Computed values

formula	symmetry	case	functional	remark	³³S Fermi contact hyperfine coupling [MHz]	dipolar part T of the ³³S hyperfine tensor (A∥ = A_iso + 2T) [MHz]
beta-Ga2O3	C2/m	vacancy–S defect pair (VGa–SO), charge 0, spin 1/2, on the Ga site with 4 O at a mean 1.84 Å and the O site with 3 Ga at a mean 1.87 Å, about C1 symmetry, nucleus: S with 1 O at 1.60 Å and 1 Ga at 2.30 Å, part of the defect and with the most spin	PBEsol on HSE06 geometries	a lower, rearranged state exists; the isotropic part lacks core polarization	105	54.5
InP	-	S–O defect pair (SP–OP), charge +1, spin 1/2, about Cs symmetry, nucleus: S with 4 In at 2.63 to 2.72 Å, part of the defect, 2.72 Å from the atom with the most spin	DD-PBE0 on HSE06 geometries	this charge is never the stable one; the isotropic part lacks core polarization	15.7	2.01
Ge	-	Si–S defect pair (SiGe–SGe), at the measured lattice, charge +1, spin 1/2, about Cs symmetry, nucleus: S with 1 Si at 2.26 Å and 2 Ge at 2.45 Å, part of the defect, 2.97 Å from the atom with the most spin	r²SCAN on HSE06 geometries	the isotropic part lacks core polarization	115	7.78